Computed values

Crystal	Space group	Case	expt.	Method	Result
Sc₃Y₃AlN₇	Cm, #8	-	-	PET-MAD-S 1.6 (machine-learned potential)	minimum optical phonon frequency ω_min at the Γ point (imaginary modes negative) 116.1 cm-1
Cu₃FeSb₂	P4mm, #99	-	-	MACE-MPA-0 (machine-learned potential)	minimum optical phonon frequency ω_min at the Γ point (imaginary modes negative) 71.92 cm-1
CuAu-ordered InGaSb₂	-	+0.8% axial strain in the [100] direction	-	PET-OMat-S (machine-learned potential)	minimum optical phonon frequency ω_min at the Γ point (imaginary modes negative) 40.16 cm-1
AuCuSnBi	P3m1, #156	-	-	MACE-MPA-0 (machine-learned potential)	minimum optical phonon frequency ω_min at the Γ point (imaginary modes negative) 64.67 cm-1
Pd₃Li	Pm3̄m, #221	keeping the Pd₃Sn lattice	-	DFT (PBE)	minimum optical phonon frequency ω_min at the Γ point (imaginary modes negative) 108.2 cm-1
NbSe₂Br₂	C2/m, #12	biaxial ε∥ = +1.2%, (001) plane	-	PBE+D3(BJ)	minimum optical phonon frequency ω_min at the Γ point (imaginary modes negative) 55.47 cm-1
Sc₂InAlN₄	P2/m, #10	biaxial ε∥ = -1.5%, (001) plane	-	DFT-LDA	minimum optical phonon frequency ω_min at the Γ point (imaginary modes negative) 159.6 cm-1
MgCdSTe	P3m1, #156	biaxial ε∥ = +2%, (0001) plane	-	PBE+D3(BJ)	minimum optical phonon frequency ω_min at the Γ point (imaginary modes negative) 36.26 cm-1
rock-salt CaS	Fm-3m	-1.2% biaxial strain in the (111) plane	-	DFT (PBE)	minimum optical phonon frequency ω_min at the Γ point (imaginary modes negative) 222.3 cm-1; orientationally averaged electronic relative permittivity εr,∞ 5.026; long-wavelength index of refraction (isotropic average) 2.242; double refraction (ne − no) 0.009
rhombohedral Sb	R-3m	+2.4% biaxial strain in the (0001) plane	-	DFT (PBE)	minimum optical phonon frequency ω_min at the Γ point (imaginary modes negative) 85.27 cm-1
CdZnF₄	Cmmm, #65	-1% axial strain in the [100] direction	-	DFT (PBEsol)	minimum optical phonon frequency ω_min at the Γ point (imaginary modes negative) 22.14 cm-1; orientationally averaged electronic relative permittivity εr,∞ 2.618; long-wavelength index of refraction (isotropic average) 1.618
cubic SrTiO3	Pm-3m	-	electronic permittivity 5.2 (perovskite)	DFT (PBE)	minimum optical phonon frequency ω_min at the Γ point (imaginary modes negative) -131.0 cm-1; orientationally averaged electronic relative permittivity εr,∞ 6.336
InBSb₂	P4̄m2, #115	-	-	PET-OMat-S (machine-learned potential)	minimum optical phonon frequency ω_min at the Γ point (imaginary modes negative) 51.04 cm-1
Sc2O3	R3m	-	-	SevenNet-l3i5+D3(BJ) (machine-learned potential)	minimum optical phonon frequency ω_min at the Γ point (imaginary modes negative) 126.4 cm-1
SbAlAs2	P3m1	-	-	DFT (PBEsol)	minimum optical phonon frequency ω_min at the Γ point (imaginary modes negative) 81.96 cm-1
Ga₂CS	R3̄m, #166	-	-	PET-MAD-S 1.6 (machine-learned potential)	minimum optical phonon frequency ω_min at the Γ point (imaginary modes negative) 63.92 cm-1
W2CoCu	P4/mmm	-	-	PET-OMat-S (machine-learned potential)	minimum optical phonon frequency ω_min at the Γ point (imaginary modes negative) 97.81 cm-1
WNbS3Te	P3m1	-	-	PBE+D3(BJ)	minimum optical phonon frequency ω_min at the Γ point (imaginary modes negative) 28.70 cm-1
K5AgS3	P-62m	+3% biaxial strain in the (0001) plane	-	DFT (PBEsol)	minimum optical phonon frequency ω_min at the Γ point (imaginary modes negative) 48.71 cm-1
InGaO3	R32	-1.5% biaxial strain in the (10-10) plane	-	DFT (PBE)	minimum optical phonon frequency ω_min at the Γ point (imaginary modes negative) 125.5 cm-1; orientationally averaged electronic relative permittivity εr,∞ 4.868; long-wavelength index of refraction (isotropic average) 2.206
YScAlN₃	P3m1, #156	-	-	PET-OMAD-S+D3(BJ) (machine-learned potential)	minimum optical phonon frequency ω_min at the Γ point (imaginary modes negative) 149.4 cm-1
SiSn	C2/c, #15	(001)-plane biaxial strain: +1%, cell clamped out of plane	-	DFT (PBE)	minimum optical phonon frequency ω_min at the Γ point (imaginary modes negative) 58.59 cm-1
AlCu₂InO₄	P2/m, #10	-	-	MACE-MPA-0 (machine-learned potential)	minimum optical phonon frequency ω_min at the Γ point (imaginary modes negative) 91.03 cm-1
Li2AuSb	F-43m	-	-	PET-MAD-S 1.6 (machine-learned potential)	minimum optical phonon frequency ω_min at the Γ point (imaginary modes negative) 86.01 cm-1